DFT results

When the C₄H₁₆I₄N₂O₂Pb(010) surface [No. 14] (H termination above HI, from the bulk band edges) is calculated with HSE, the electron affinity χ is 3.29 eV.
We ran HSE on the CuBiS₂(100) surface [No. 62] (S termination above S and Bi₂Cu₂, from the bulk band edges) and found that its electron affinity χ is 3.14 eV.